First-principles data

When rhombohedral LaYLuAlO<sub>6</sub> (R3) is calculated with LDA (remark: doubtful: it includes the strain energy of another functional's geometry), the energy of mixing from Y2LuAlO6 and La2LuAlO6 in the R-3 structure is 4.274 meV/atom.